First-principles data

DFT-r2SCAN run on CuMn3Te4 (P-43m) finished: magnetic moment = 1.75 μB/atom
TASK run on GaN₃Sc₂ (Cmc2₁, #36) finished: theoretical difference between the minimum direct gap and the fundamental gap with the TASK functional = 0.00 eV
DFT-r2SCAN run on H₆OsYb₂ (Fm3̄m, #225) finished: magnetic moment = 0.00 μB/atom
r2SCAN+U run on Ba₂MgMoO₆ (Fm3̄m, #225) finished: static k value = 22.9
r2SCAN+U run on Ca2Cu3O5 (Cmmm) finished: Λ_50 (r2SCAN+U phonon BTE, 300 K) = 8.6 nm, r2SCAN+U BTE 4ph share of heat-carrying phonon scattering at room temperature = 15.4 %, κ_L/κ_L,bulk for 50 nm grains at room temperature (r2SCAN+U) = 77 %
DFT-r2SCAN run on CSi₃Ti₅ (P6₃/mcm, #193) finished: G-modulus = 118 GPa, elastic modulus (E) = 285 GPa
DFT-PBEsol run on AsHf₄Si₃Te₄ (P4̄2m, #111), (001)-oriented surface finished: surface formation energy = 0.09 J/m^2
r2SCAN+rVV10 run on Cs₂IIn₂Sb₂ (Immm, #71), (107)-oriented surface finished: surface formation energy = 0.28 J/m^2
DFT-r2SCAN run on CaHf₃N₄ (Pm3̄m, #221) finished: lowest of the three principal plasma energies = 6.53 eV, ω_p,mid/ω_p,max (principal values) = 1, solar-weighted absorptance of a planar surface = 33 %, daylight transmittance at a film thickness of 10 nm = 84 %, plasmonic figure of merit −ε′/ε″ at 633 nm = 2.50, reflectivity R(λ = 633 nm) = 76 %
r2SCAN+rVV10 run on Na2Sn2S3 (I213) finished: mass per unit volume = 3.72 g/cm3, energy above the lowest-energy combination of other phases = 55 meV atom⁻¹, cohesive energy (E_coh) = 3.48 eV atom⁻¹
DFT-r2SCAN run on TlScSe2 (R-3m), temperature: 300 finished: κ_L along c at room temperature (r2SCAN-BTE) = 0.88 W/(m K)
DFT-PBEsol run on HfN₂Sc (P4/mmm, #123) finished: resistivity of a square wire of width 8 nm at room temperature = 17.6 micro-ohm cm